At the RPBE//rev-vdW-DF2 level, the reaction Co(acac)2* → Co(CH3C(O)CHC(CH2)O)(acac)* + H* on Al/Co-terminated CoAl(110) (acac: acetylacetonate) (remark: the top lies below the separated reactants or products) shows an energy of the transition state relative to the gas-phase reactant of 0.43 eV.

At the r2SCAN-D4/SMD//B3LYP-D4 level, the aqueous cleavage of the Si-Cl bond of SiH(SiH3)2-Cl (a cluster model of silicon after a halogen's etch) by OH⁻ (3 further explicit waters, etchant at 1 mol/L, direct path with no adduct) (remark: this method missed its lab check; no saddle was found, so a constrained structure stands in for it; in ωB97M-V/SMD it lies below a neighboring minimum, so is no barrier from that side) shows a Gibbs energy of the transition state relative to the separated reactants (Si-O forms, Si-Cl breaks and H transfer, 25 °C) of 35.8 kJ/mol.

At the DD-PBE0 level, (O2)_i in amorphous In–Ga–Zn–O (In:Ga:Zn = 2:1:2) (void-adjacent site, q = 0 geometry: triplet O2, no metal bond on one O, d(O–Zn) = 2.32 Å for the other, EF = E_CBM, referenced to gas-phase O2) (remark: a learned potential made the glass; not checked against measurements, and a related check on crystals missed; without dispersion; one site in one model) shows a formation energy (charge 0) of 1.40 eV and a formation energy (charge -2) of -0.57 eV.

According to HSE06 on r2SCAN geometries, a Zn atom (bonded to 4 O at 1.98 to 2.05 Å) in amorphous In-Zn oxide (In:Zn = 1:3) (defect-free, quenched sample 1) (remark: such values missed their lab check; a learned potential made the glass) has a quadrupole coupling C_Q of ⁶⁷Zn of 21.7 MHz.

According to r2SCAN on r2SCAN+rVV10 geometries, a surface Al atom (bonded to 3 O, and to F of the adsorbate; 0.2 Å above the adsorbate-free surface's top heavy atom) beside intact adsorbed CHF3 on bare α-Al2O3(0001) (coverage 0.73 per nm²) has a Bader charge of Al (ground state) of 2.48 e and a Bader charge of Al (with the core hole, counting its charge) of 2.97 e.

At the r2SCAN+rVV10 level, atomic helium (one atom) on free-standing pristine ML 1H-WSe2 (in its well within the opening) shows a size of the largest atomic moment that opposes the main one (in its PAW sphere) of 0.60 μB and a size of the largest atomic moment (in its PAW sphere) of 0.61 μB.

At the scalar-relativistic r2SCAN level, an isolated pair of neutral Cu and Kr atoms (lowest electronic state found) shows a highest occupied orbital energy (0.6 Å apart) of -2.34 eV, a highest occupied orbital energy (0.7 Å apart) of -2.53 eV, a highest occupied orbital energy (0.8 Å apart) of -2.53 eV, a highest occupied orbital energy (0.9 Å apart) of -2.78 eV, a highest occupied orbital energy (1 Å apart) of -3.07 eV and a highest occupied orbital energy (1.1 Å apart) of -3.30 eV.

According to r2SCAN-D4//ωB97X-D3(BJ), the gas-phase dissociative electron attachment e⁻ + HfCl3(NC4H8) → HfCl2(NC4H8) + Cl⁻ (ligand: pyrrolidino) (remark: not checked against measurements) has a thermochemical threshold energy at 0 K of 1.73 eV.

At the r²SCAN level, an In atom (bonded to 6 O; 2.78 Å from the defect) at interstitial H (charge -1; as a hydroxyl; nearest metals In at 2.6 Å, In at 2.8 Å, Zn at 2.8 Å, In at 2.9 Å and Zn at 3.0 Å) in a-InGaZnO (In:Ga:Zn = 4:2:3) (remark: not checked against measurements; a learned potential made the glass; it may ionize in a larger cell; metals trap two of the electrons, and in HSE06 such forms are almost never as stable as charge +1; without the cell's charged background, about 0.2 eV higher per unit of positive charge; with the core hole its sign may differ) shows an initial-state In 1s binding-energy shift (relative to its element's mean in the defect-free film) of -0.30 eV and an initial-state In 1s binding-energy shift (relative to the same atom without the defect) of 0.05 eV.

According to ωB97M-V/SMD//B3LYP-D4, the fourth transition state in the aqueous cleavage of the Si-N bond of Si(NH2)F2-N(SiH3)2 (a cluster model of silicon nitride) by HF2⁻ (3 further explicit waters, etchant at 1 mol/L, associative path; at this point: H transfer) has a Si-N Wiberg bond order (bond to the leaving group) of 0.59, an intrinsic atomic orbital charge on the central Si of 1.87 e and an intrinsic atomic orbital charge on the leaving N of -1.33 e.

According to r2SCAN+rVV10, a single W adatom on Cu(100) with 0.25 ML Sn substituted into the top layer (remark: not checked against measurements; the adatom is metastable, as it's lower once it enters or rearranges the surface; the added element's arrangement is assumed) has a hopping diffusion barrier in the easiest direction of 0.350 eV and a barrier for exchange with a surface atom of 0.008 eV.

At the LAK on r2SCAN geometries level, a Zn atom (neighbours O at 1.90, 1.98, 1.99 and 2.20 Å; nearest metal Zn at 3.06 Å; 2.6 Å from the defect) at interstitial H (charge +1; as a hydroxyl; nearest metals Zn at 2.6 Å, In at 2.6 Å, In at 2.7 Å, Zn at 2.9 Å and Zn at 3.1 Å) in low-density amorphous InGaZnO4 (5.24 g/cm³) (remark: such values missed their lab check; a learned potential made the glass) shows a quadrupole coupling C_Q of ⁶⁷Zn of 29.1 MHz and a field-gradient asymmetry η of 0.05.